[DFT (LDA)] monoclinic Ge2SnCl4F4 (C2/m, no. 12) (remark: doubtful: it includes the strain energy of another functional's geometry): energy of mixing from Ge2SnF8 and Ge2SnCl8 in the C2/m structure = 16.20 meV/atom
[vdW-DF3-opt1] monoclinic Ge2SnClF7 (Cm, no. 8) (remark: doubtful: it includes the strain energy of another functional's geometry): energy of mixing from Ge2SnF8 and Ge2SnCl8 in the C2/m structure = 21.28 meV/atom